compound, symmetry, case, functional, remark, result
4H-silicon carbide, #186, "B replacing C, 4H phase, carbon k position, q = -1, orientation-averaged, no scattering by free electrons or holes", r2SCAN + T-matrix and Boltzmann transport, this method missed its lab check on dopants that give free carriers; the defect's scattering is probably a little low; the change in the bonds probably reaches beyond the atoms calculated, critical defect concentration for a 10% drop in κL at 300 K 1.5e+20 cm⁻³
gallium phosphide, -, "C replacing P, q = -1, without phonon-carrier scattering", r2SCAN + T-matrix and Boltzmann transport, this method missed its lab check on dopants that give free carriers; the defect's scattering is probably a little low, critical defect concentration for a 10% drop in κL at 300 K 3.2e+19 cm⁻³; critical defect concentration for a 50% drop in κL at 300 K 4.7e+20 cm⁻³
α-Al2O3, R-3c, "interstitial P, charge +3, no free-carrier scattering, averaged over directions", HSE06 (partly with r2SCAN force constants) + T-matrix and Boltzmann transport, the same calculation in r2SCAN missed its lab check on dopants that give free carriers; the defect's scattering is probably a little low, critical defect concentration for a 10% drop in κL at 300 K 2e+19 cm⁻³; critical defect concentration for a 50% drop in κL at 300 K 3.4e+20 cm⁻³
silicon, -, "Cr interstitial defect, charge state +1, 5 unpaired electrons, free-carrier scattering neglected", HSE06 (partly with r2SCAN force constants) + T-matrix and Boltzmann transport, the same calculation in r2SCAN missed its lab check on dopants that give free carriers; leaves out scattering by the defect's spin or reorientation, critical defect concentration for a 10% drop in κL at 300 K 6e+18 cm⁻³; critical defect concentration for a 50% drop in κL at 300 K 1.2e+20 cm⁻³
cubic diamond (carbon), -, "B interstitial defect, uncharged, spin magnetic moment 1 μB", HSE06 (partly with r2SCAN force constants) + T-matrix and Boltzmann transport, "the same calculation in r2SCAN missed its lab check; leaves out scattering by the defect's spin or reorientation; from a small supercell, whose images affect the defect strongly", critical defect concentration for a 10% drop in κL at 300 K 1.6e+18 cm⁻³; critical defect concentration for a 50% drop in κL at 300 K 2.3e+19 cm⁻³
aluminum nitride, -, "Au replacing Al, orientation-averaged, defect charge +1, spin moment 3 μB, neglecting scattering by free electrons and holes", PBEsol (partly with r2SCAN force constants) + T-matrix and Boltzmann transport, "the same calculation in r2SCAN missed its lab check on dopants that give free carriers; the defect's scattering is probably a little low; leaves out scattering by the defect's spin or reorientation; from a small supercell, whose images affect the defect strongly", critical defect concentration for a 10% drop in κL at 300 K 2.1e+18 cm⁻³; critical defect concentration for a 50% drop in κL at 300 K 4.4e+19 cm⁻³
bixbyite indium oxide, #206, "Er replacing In, indium site of C2 point symmetry, uncharged defect", PBEsol (partly with r2SCAN force constants) + T-matrix and Boltzmann transport, the same calculation in r2SCAN missed its lab check, critical defect concentration for a 10% drop in κL at 300 K 2.7e+20 cm⁻³